Calculated properties

## CaPdCl5 [No. 15]
HSE06 results
calculated band gap E_g: 0.0 eV